Computed values

[r2SCAN on HSE06 geometries] wurtzite GaN (P63mc), Ca on Ga's site next to Mn on Ga's site, charge -1, spin 2, about Cs symmetry, nucleus: Ga with 4 N at 1.91 to 1.97 Å, 3.22 Å from the atom with the most spin, mean of 2 alike (remark: the sign means little, as η is near 1): quadrupole coupling eQVzz/h of ⁶⁹Ga = 9.86 MHz